DFT results

When monoclinic TlPaF6 [P2/m, No. 10] is calculated with DFT (r2SCAN), the crystal density is 6.72 g/cm^3, the energy above the lowest-energy combination of other phases is 1 meV/atom and the atomisation energy per atom is 5.27 eV atom⁻¹.